Simulation summary

amorphous In-Zn-O with In:Zn = 1:2, 11 O atoms (those within 4 Å of the defect) at interstitial H (charge -1; as H on metal; nearest metals In at 1.9 Å, In at 2.0 Å, Zn at 2.8 Å, In at 2.9 Å and Zn at 3.1 Å)
functional: DFT (r2SCAN)
remark: not checked against measurements; a learned potential made the glass; usually not the lowest form at this charge; without the cell's charged background, about 0.2 eV higher per unit of positive charge
mean initial-state ΔEB(O 1s) relative to the same atoms with no defect: -0.16 eV

a-Al2O3/a-In3GaZn2O8 stack, model's 2 O atoms bonded to two Al and one Ga in the amorphous Al2O3 in a stack
functional: PBEsol on HSE06 geometries
remark: atoms' shifts narrowly missed their lab check; one small model of the interface
mean initial-state O 1s core-level shift (CLS), referenced to the average BE inside the a-Al2O3: 0.26 eV
initial-state O 1s XPS shift (minimum, referenced to the average peak position inside the amorphous Al2O3 film): -0.12 eV
highest initial-state O 1s CLS from the average line in the interior of the amorphous Al2O3: 0.63 eV

melt-quenched amorphous InGaZnO4 (quench rate 3 K/ps), 11 O atoms (those within 4 Å of the defect) at an O vacancy holding one H (charge +1; as H on metal; the missing O was bonded to 1 In, 1 Ga and 1 Zn; nearest metals Ga at 1.9 Å, Zn at 1.9 Å, In at 2.2 Å, Ga at 3.5 Å and Ga at 3.5 Å)
functional: DFT (r2SCAN)
remark: not checked against measurements; a learned potential made the glass; without the cell's charged background, about 0.2 eV higher per unit of positive charge
mean initial-state ΔEB(O 1s) relative to the same atoms with no defect: 0.15 eV

amorphous mixed oxide of indium, gallium and zinc in the atomic proportions 2:1:2, 17 non-hydroxyl O atoms (those within 4 Å of the defect) at an O vacancy holding two H (charge +2; as one H on metal and a hydroxyl; the missing O was bonded to 1 In, 1 Ga and 1 Zn; nearest metals Ga at 1.7 Å, In at 2.3 Å, Zn at 2.4 Å, In at 3.3 Å and Zn at 3.4 Å)
functional: DFT (r2SCAN)
remark: not checked against measurements; a learned potential made the glass; without the cell's charged background, about 0.2 eV higher per unit of positive charge
mean initial-state ΔEB(O 1s) relative to the same atoms with no defect: 0.13 eV

amorphous mixed oxide of indium, gallium and zinc in the atomic proportions 3:2:1, 15 O atoms (those within 4 Å of the defect) at an O vacancy holding one H (charge -1; as H on metal; the missing O was bonded to 2 In, 1 Ga and 1 Zn; nearest metals Ga at 1.6 Å, In at 2.1 Å, In at 2.2 Å, Zn at 2.9 Å and Zn at 3.0 Å)
functional: DFT (r2SCAN)
remark: not checked against measurements; a learned potential made the glass; it may ionize in a larger cell; metals trap two of the electrons, and in HSE06 such forms are almost never as stable as charge +1; without the cell's charged background, about 0.2 eV higher per unit of positive charge
mean initial-state ΔEB(O 1s) relative to the same atoms with no defect: -0.17 eV

amorphous In-Zn-O with In:Zn = 5:1, 10 non-hydroxyl O atoms (those within 4 Å of the defect) at interstitial H (charge -1; as a hydroxyl; nearest metals Zn at 2.5 Å, In at 2.7 Å, In at 2.9 Å, In at 2.9 Å and In at 3.1 Å)
functional: DFT (r2SCAN)
remark: not checked against measurements; a learned potential made the glass; it may ionize in a larger cell; metals trap two of the electrons, and in HSE06 such forms are almost never as stable as charge +1; includes a lasting rearrangement of the glass; without the cell's charged background, about 0.2 eV higher per unit of positive charge
mean initial-state ΔEB(O 1s) relative to the same atoms with no defect: -0.02 eV

amorphous In-Ga-O with In:Ga = 1:2, 14 O atoms (those within 4 Å of the defect) at an O vacancy holding one H (charge -1; as H on metal; the missing O was bonded to 3 Ga; nearest metals Ga at 2.0 Å, Ga at 2.0 Å, Ga at 2.6 Å, In at 3.2 Å and Ga at 3.3 Å)
functional: DFT (r2SCAN)
remark: not checked against measurements; a learned potential made the glass; metals trap two of the electrons, and in HSE06 such forms are almost never as stable as charge +1; without the cell's charged background, about 0.2 eV higher per unit of positive charge
mean initial-state ΔEB(O 1s) relative to the same atoms with no defect: -0.19 eV

amorphous In-Ga-Zn oxide (In:Ga:Zn = 5:1:3), 12 O atoms (those within 4 Å of the defect) at interstitial H (charge -1; as H on metal; nearest metals In at 1.8 Å, In at 2.0 Å, Zn at 2.5 Å, Zn at 2.7 Å and In at 2.9 Å)
functional: DFT (r2SCAN)
remark: not checked against measurements; a learned potential made the glass; usually not the lowest form at this charge; without the cell's charged background, about 0.2 eV higher per unit of positive charge
mean initial-state ΔEB(O 1s) relative to the same atoms with no defect: -0.18 eV

amorphous Ga-Zn-O with Ga:Zn = 1:5, 10 O atoms (those within 4 Å of the defect) at an O vacancy (charge 0; the missing O was bonded to 5 Zn; nearest metals Zn at 1.9 Å, Zn at 2.0 Å, Zn at 2.1 Å, Zn at 2.4 Å and Zn at 2.6 Å)
functional: DFT (r2SCAN)
remark: not checked against measurements; a learned potential made the glass
mean initial-state ΔEB(O 1s) relative to the same atoms with no defect: 0.10 eV

a-In2O3, 10 O atoms (those within 4 Å of the defect) at an O vacancy (charge 0; the missing O was bonded to 4 In; nearest metals In at 1.9 Å, In at 2.0 Å, In at 2.4 Å, In at 2.5 Å and In at 3.6 Å)
functional: DFT (r2SCAN)
remark: not checked against measurements; a learned potential made the glass; it may ionize in a larger cell
mean initial-state ΔEB(O 1s) relative to the same atoms with no defect: 0.13 eV

amorphous In-Ga-O with In:Ga = 2:1, 13 O atoms (those within 4 Å of the defect) at an O vacancy (charge +2; the missing O was bonded to 2 In and 1 Ga; nearest metals In at 2.2 Å, In at 2.2 Å, Ga at 2.9 Å, In at 3.1 Å and Ga at 3.2 Å)
functional: DFT (r2SCAN)
remark: not checked against measurements; a learned potential made the glass; without the cell's charged background, about 0.2 eV higher per unit of positive charge
mean initial-state ΔEB(O 1s) relative to the same atoms with no defect: 0.16 eV

amorphous In-Ga-Zn oxide (In:Ga:Zn = 5:1:6), 17 O atoms (those within 4 Å of the defect) at an O vacancy with one H 2.7 Å away (charge -1; as H on metal; the missing O was bonded to 2 In and 2 Zn; the metals nearest to the vacant site are In at 1.7 Å, Zn at 1.9 Å, In at 2.0 Å, Zn at 2.7 Å and Ga at 3.6 Å)
functional: DFT (r2SCAN)
remark: not checked against measurements; a learned potential made the glass; it may ionize in a larger cell; metals trap two of the electrons, and in HSE06 such forms are almost never as stable as charge +1; without the cell's charged background, about 0.2 eV higher per unit of positive charge
mean initial-state ΔEB(O 1s) relative to the same atoms with no defect: -0.08 eV